{"formula": "SnSSe on SnSe2 with the S plane at the interface (S-Sn-Se upward), midway between AbC AbC and AbC BcA stacking", "case": "sites labeled bottom to top, uppercase for anions and lowercase for cations, strained to the same lattice parameter", "xc": "rev-vdW-DF2", "remark": "not checked against measurements; sensitive to the choice of valence shells", "ΔE_stack vs. AbC AbC [meV per unit cell]": 35.65, "distance from the top atomic plane of the lower layer to the bottom atomic plane of the upper layer [Å]": 3.088}
{"formula": "AbC BcA parallel bilayer, CdI2-type ZnBr2 on ZrS2", "case": "sites labeled bottom to top, uppercase for anions and lowercase for cations, strained to the same lattice parameter", "xc": "LDA", "remark": "not checked against measurements", "ΔE_stack vs. AbC AbC [meV per unit cell]": 16.38, "distance from the top atomic plane of the lower layer to the bottom atomic plane of the upper layer [Å]": 3.060, "potential step (top vacuum minus bottom vacuum) [mV]": 69.2, "rigid-layer shear (C) mode frequency [1/cm]": 11.9, "rigid-layer compressional mode frequency [1/cm]": 33.7}
{"formula": "HfSSe on HfSe2 with the Se plane at the interface (Se-Hf-S upward), midway between AbC AbC and AbC BcA stacking", "case": "sites labeled bottom to top, uppercase for anions and lowercase for cations, strained to the same lattice parameter", "xc": "LDA", "remark": "not checked against measurements; rough, as the gap is nearly or fully closed", "ΔE_stack vs. AbC AbC [meV per unit cell]": 39.14, "distance from the top atomic plane of the lower layer to the bottom atomic plane of the upper layer [Å]": 3.063, "potential step (top vacuum minus bottom vacuum) [mV]": 62.0}
{"formula": "parallel bilayer of CdI2-type ZnCl2 in AbC CaB stacking", "case": "site order: bottom to top, uppercase = anion", "xc": "r²SCAN+rVV10", "remark": "not checked against measurements", "ΔE_stack vs. AbC AbC [meV per unit cell]": 47.36, "distance from the top atomic plane of the lower layer to the bottom atomic plane of the upper layer [Å]": 3.650}
{"formula": "bilayer of HfSSe (S-Hf-Se from the bottom) in AbC CaB stacking", "case": "site order: bottom to top, uppercase = anion", "xc": "LDA", "remark": "not checked against measurements", "ΔE_stack vs. AbC AbC [meV per unit cell]": 76.13, "distance from the top atomic plane of the lower layer to the bottom atomic plane of the upper layer [Å]": 3.454, "potential step (top vacuum minus bottom vacuum) [mV]": -131.6}
{"formula": "SnSSe (S/Sn/Se, bottom to top) atop monolayer HfSe2, AbC CaB stacking", "case": "sites labeled bottom to top, uppercase for anions and lowercase for cations, strained to the same lattice parameter", "xc": "r²SCAN+rVV10", "remark": "not checked against measurements", "ΔE_stack vs. AbC AbC [meV per unit cell]": 83.49, "distance from the top atomic plane of the lower layer to the bottom atomic plane of the upper layer [Å]": 3.749, "potential step (top vacuum minus bottom vacuum) [mV]": 374.5}
{"formula": "parallel CdCl2 homobilayer with the stacking sequence AbC BcA", "case": "site order: bottom to top, uppercase = anion", "xc": "HSE06-D3(BJ) on r²SCAN+rVV10 geometries", "remark": "not checked against measurements; sensitive to the layer spacing, which this method didn't relax", "ΔE_stack vs. AbC AbC [meV per unit cell]": 0.25}
{"formula": "parallel bilayer of CdI2-type CaCl2 with its upper layer shifted 5/12 of the cell's long diagonal from AbC CaB stacking", "case": "site labels read bottom to top with capitals for anions, AbC AbC stacking at 1/3", "xc": "r²SCAN+rVV10", "remark": "not checked against measurements", "ΔE_stack vs. AbC AbC [meV per unit cell]": 7.21, "distance from the top atomic plane of the lower layer to the bottom atomic plane of the upper layer [Å]": 3.049}
{"formula": "MgCl2-on-PtSe2 parallel bilayer in AbC CaB stacking (sites lettered from the bottom, anions in capitals)", "case": "sites labeled bottom to top, uppercase for anions and lowercase for cations, strained to the same lattice parameter", "xc": "optB86b-vdW", "remark": "not checked against measurements; sensitive to the choice of valence shells", "ΔE_stack vs. AbC AbC [meV per unit cell]": 56.53, "distance from the top atomic plane of the lower layer to the bottom atomic plane of the upper layer [Å]": 3.735}
{"formula": "midway stacking between AbC AbC and AbC BcA of parallel CdCl2 on ZrSe2", "case": "sites labeled bottom to top, uppercase for anions and lowercase for cations, strained to the same lattice parameter", "xc": "rev-vdW-DF2", "remark": "not checked against measurements; sensitive to the choice of valence shells", "ΔE_stack vs. AbC AbC [meV per unit cell]": 18.66, "distance from the top atomic plane of the lower layer to the bottom atomic plane of the upper layer [Å]": 3.166}